DFT results

Formula & Space group & System & Theory & Remark & Result \\
\hline
Hf3Si3N8 & P31c & - & DFT (r2SCAN) & - & harmonic mean of the directional hole effective masses 1.102 mₑ \\
BaCaHf2O6 & P4/mmm & - & DFT (PBE) & doubtful & harmonic mean of the directional hole effective masses 1.253 mₑ \\
tetragonal O4 Ti1 Zr1 & P4/nbm & - & DFT (PBE) & doubtful & harmonic mean of the directional hole effective masses 2.901 mₑ \\
trigonal Al2 La1 O6 Sc1 & P-3m1 & - & DFT (PBEsol) & - & harmonic mean of the directional hole effective masses 1.663 mₑ; Hill shear modulus 69.28 GPa; Young's modulus E in the Hill approximation 183.7 GPa; elastic stiffness coefficient c11 228.1 GPa; elastic stiffness coefficient c12 127.1 GPa \\
trigonal Ge5 Si3 & P3m1 & - & DFT (PBEsol) & doubtful: the gap is so narrow that the bands may be inverted & harmonic mean of the directional hole effective masses 0.102 mₑ \\
Mg2Cd3Zn3O8 & P3m1 & +2.4% uniaxial strain along [0001], other dimensions held & DFT (PBEsol) & doubtful: the gap is so narrow that the bands may be inverted & harmonic mean of the directional hole effective masses 0.495 mₑ \\
tetragonal Ba3 Si2 & P43212 & - & DFT (PBEsol) & - & harmonic mean of the directional hole effective masses 0.976 mₑ; Hill shear modulus 17.70 GPa; Young's modulus E in the Hill approximation 45.18 GPa; elastic stiffness coefficient c11 53.29 GPa; elastic stiffness coefficient c12 19.25 GPa \\
LaSc2S4Br & P4/mmm & +3% shear strain between [001] and [100] & DFT (PBEsol) & - & harmonic mean of the directional hole effective masses 0.612 mₑ; total energy per atom referenced to zero strain 0.539 meV per atom; shear component of the stress tensor 0.203 GPa \\
β-SiBr4 & - & under 1.5 GPa & DFT (r2SCAN) & doubtful & harmonic mean of the directional hole effective masses 2.429 mₑ \\
rhombohedral Bi2 O6 Sn1 Zn1 & R3 & - & DFT-LDA & - & harmonic mean of the directional hole effective masses 2.097 mₑ \\
InSc2BN4 & P3m1 & - & DFT (r2SCAN) & - & harmonic mean of the directional hole effective masses 0.629 mₑ \\
orthorhombic Al1 Ga3 P4 & Amm2 & -1% equibiaxial strain in (001) & PW91 & - & harmonic mean of the directional hole effective masses 0.228 mₑ; total energy per atom referenced to zero strain 1.707 meV per atom; direction-averaged in-plane stress σ_ip (positive for tension) -1.324 GPa \\
Sc2 Se1 Te2 & - & sheet & DFT (PBEsol) & - & harmonic mean of the directional hole effective masses 0.172 mₑ \\
tetragonal Ba2 O6 Pb1 Zr1 & P4/mmm & - & DFT (PBE) & doubtful & harmonic mean of the directional hole effective masses 1.556 mₑ \\
trigonal Ga4 S1 Se2 Te1 & P3m1 & - & DFT-LDA & - & harmonic mean of the directional hole effective masses 0.232 mₑ; Hill shear modulus 19.09 GPa; Young's modulus E in the Hill approximation 47.89 GPa; elastic stiffness coefficient c11 98.97 GPa; elastic stiffness coefficient c12 25.87 GPa \\
monoclinic Ge1 N8 Si4 Sn1 & Pm & +3% biaxial strain parallel to (001), zero out-of-plane strain & DFT (PBE) & - & harmonic mean of the directional hole effective masses 1.218 mₑ; direction-averaged in-plane stress σ_ip (positive for tension) 11.86 GPa \\
tetragonal O4 Si1 Zr1 & P4/nbm & - & DFT (PBEsol) & - & harmonic mean of the directional hole effective masses 1.878 mₑ \\
tetragonal K1 O6 Sc1 Sn2 & P4/mmm & - & DFT (PBE) & - & harmonic mean of the directional hole effective masses 1.526 mₑ \\
rhombohedral Ge1 N4 Si2 & R3m & - & DFT (PBE) & - & harmonic mean of the directional hole effective masses 0.859 mₑ \\
monoclinic Cd1 Mg1 O8 W2 & P2 & - & MS2 & doubtful & harmonic mean of the directional hole effective masses 2.403 mₑ \\
orthorhombic Al2 Hf1 O6 Sr1 & Imm2 & +1.6% biaxial strain parallel to (001), zero out-of-plane strain & DFT (PBE) & - & harmonic mean of the directional hole effective masses 1.196 mₑ; total energy per atom referenced to zero strain 5.256 meV per atom; direction-averaged in-plane stress σ_ip (positive for tension) 5.167 GPa \\
monoclinic La1 Nb2 O8 Y1 & P2 & -0.75% equibiaxial strain in (100) & DFT (PBEsol) & - & harmonic mean of the directional hole effective masses 1.857 mₑ; total energy per atom referenced to zero strain 1.310 meV per atom; direction-averaged in-plane stress σ_ip (positive for tension) -1.926 GPa \\
hexagonal Mo1 Se8 W3 & P-6m2 & +1% [11-20] uniaxial strain & DFT-LDA & - & harmonic mean of the directional hole effective masses 0.914 mₑ \\
GaAlP2 & P3m1 & +0.75% uniaxial strain along [11-20] & MS2 & - & harmonic mean of the directional hole effective masses 0.342 mₑ; total energy per atom referenced to zero strain 0.498 meV per atom; uniaxial stress (tension positive) 1.043 GPa \\